Computed values

compound  space group  case  method  remark  result
ScMgAl2  P4/mmm  -  BEEF-vdW  -  calculated band gap 0.0 eV
GaAg₉Se₆ (100) surface  P2₁3  -  r2SCAN+rVV10  perhaps lowered by a distortion  surface energy 0.6 J/m2
Pt₄SrP₆  C2/c  -  r2SCAN+rVV10  -  formation energy -0.9 eV/atom
MoGdO₄F  P2₁/c  -  DFT-r2SCAN  the magnetic order is undecided  largest atomic moment 6.85 μB; magnetisation 0.00 T; lead of parallel spins over the best other order 0.0 meV per magnetic atom
Ga₃RuZr₂ (11-20) surface  P6₃/mmc  slab: large  RPBE  -  adsorption energy of O by RPBE -2.551 eV
CoFeTiGe  F-43m  neutral cobalt monovacancy (VCo), Co-rich conditions  DFT-r2SCAN  -  formation energy 0.6 eV
beta-magnesium molybdate  -  -  DFT-r2SCAN  -  depth of the self-trapped hole's level 2.33 eV; hole self-trapping energy 0.75 eV
GaCdCuSe₃  Cm  -  DFT-HSE06  -  net magnetic moment 0.0 μB/atom
Sr3ZnTa2O9  P-3m1  (0001) surface  DFT-r2SCAN  -  surface energy 1.2 J/m2
Pd8InSb2  C2/m  (100) surface  RPBE  -  adsorption energy of OH by RPBE 0.64 eV; adsorption energy of OOH by RPBE 3.98 eV; adsorption energy of OH less that of OOH by RPBE -3.335 eV
Nb3Al3C  Fd-3m  -  DFT-r2SCAN  -  volume 15 Å³/atom
Ti₅HfC₃  C2/m  -  DFT-r2SCAN  -  formation energy -0.7 eV/atom
CuZn2InSe4  I-42m  -  DD-RSH-CAM with spin-orbit coupling  -  calculated excess of the least direct gap over the band gap by DD-RSH-CAM 0.00 eV
MoHfGe  Pnma  -  DFT-r2SCAN  -  volume 17 Å³/atom
AlGaAg₂O₄  P-3m1  -  DFT-HSE06  -  calculated least direct gap 3.84 eV; calculated band gap with spin-orbit coupling 2.44 eV
InZnAgSe₃  Cm  -  DFT-HSE06  -  volume 26 Å³/atom